Simulation summary

Formula; Space group; Theory; Result
Cd16O3S13; P-4m2; r2SCAN+rVV10; "density ρ 5.12 g/cc; E_hull (compound itself excluded from the hull) 35 meV/atom; cohesive energy Ec 3.03 eV atom⁻¹"
silicon disulfide (010) [Ibam] covered by aluminum phosphide (110) [F-43m]; -; r2SCAN+rVV10; "work of separation 0.155 J/m²; minimum interfacial distance 3.61 Å; interfacial dipole shift 0.0762 eV"